First-principles data

Within TM, a 2D slab of VSn2Se6 in R-3 (2 layers thick) (remark: not the ground state; doubtful) is found to have a density of states within about 0.2 eV of the Fermi level of 0.279 states/eV per atom. Within TPSS, a (110) slab of zinc-blende aluminium arsenide in F-43m (film 4.0 angstroms in thickness) is found to have an electron affinity of 3.64 eV. When AlAs (F-43m) is measured, the electron affinity is 3.5 eV (approximate value). BaSr2Mg2As4 in C2/m was studied in PBEsol, where its energy of formation equals -0.97 eV/atom. Within r²SCAN+D4, the (11-20) surface of Ca2LuSbO6 in R-3 (11.4 Å film) is found to have a computed band gap of 2.96 eV.